At the PET-OMat-S (machine-learned potential) level, La3PtTe2 (No. 139) shows an atomic volume of 32.3 Å^3/atom.
According to HISS, the (100) surface of LaPdSn2 (Cmcm) (11.2 Å film) has a calculated band gap of 0.00 eV.